We ran GGA-PBEsol on the band of the antisymmetric deformation of CH3 bonded to N (mixed with the antisymmetric deformation of CH3 bonded to C; scissor of CH2 bonded to C and N; 5 modes per cell) at the reacting site before the step O-H* + (O)2Hf(NEtMe)2* → (O)3Hf(NEtMe)* + HNEtMe (earlier: Hf(NEtMe)4 binds at O-H and loses NEtMe as HNEtMe, then the grafted group loses NEtMe as HNEtMe to another O-H) on amorphous SiO2 surface with 4.1 OH groups per nm² (in-plane cell area of 1.5 nm²) (remark: such values missed their lab check in r2SCAN+rVV10; one small patch, and a learned potential made the glass) and found that its ω_harm (intensity-weighted mean) is 1417 cm^-1.